[r2SCAN on r2SCAN+rVV10 geometries] free-standing (110)-cut membrane of rutile-structured GeO2 (P42/mnm) comprising 6 cationic layers, bare 2×1 supercell of 36 Å² with 1 Si substituting for Ge, dopants in the surface cation layer (remark: the same calculation in r2SCAN+rVV10 missed its lab check): E_seg(Si) relative to a mid-film site (negative means segregation is preferred) = 0.124 eV per Si
[r2SCAN+rVV10] a free-standing (100) film of 6 cation layers cut from β (C2/m) Ga2O3, indexed on a 12.2 × 3.0 × 5.8 Å cell, 2×1 cell, bare, doped with 1 Si for Ga and 1 N for O per 35 Å² cell, dopants in the outermost cation layer (remark: this method missed its lab check): E_seg(Si) relative to a mid-film site (negative means segregation is preferred) = 0.139 eV per Si